{"compound": "Ta3Os5", "space_group": "Cmmm", "method": "DFT-PBE", "computed band gap [eV]": 0.00}
{"compound": "lanthanum hafnium oxide pyrochlore", "method": "DFT-r2SCAN", "computed band gap [eV]": 4.76, "experiment": "La2Hf2O7 (pyrochlore, Fd-3m): optical gap = 5.55 eV (film, indirect, annealed at 950 C, transmittance Tauc plot)"}
{"compound": "As2O3 (diarsenic trioxide)", "space_group": "Fdd2", "method": "DFT-HSE06", "computed band gap [eV]": 4.65, "experiment": "As2O3 (phase not stated): band gap = 4.0 eV"}
{"compound": "NiTi2O5 (nickel titanium oxide)", "space_group": "Cmc21", "method": "r2SCAN+U", "computed band gap [eV]": 2.50}